r²SCAN on r²SCAN+rVV10 geometries gives a surface Ru atom (bonded to 9 Ru, and to Cl of the adsorbate; level with the adsorbate-free surface's top heavy atom; one of 7 alike) beside the adsorbed product of the step MoOCl4 → MoOCl3* + Cl* on clean Ru(0001) (adsorbed at a surface density of 0.99 × 10¹⁴ per cm²) (remark: the product may have lower forms) a Bader charge of Ru (ground state) of 0.06 e, a Bader charge of Ru (with the core hole, counting its charge) of -0.22 e and a range of the initial-state Ru 3d5/2 shifts over the like atoms (highest less lowest) of 0.10 eV.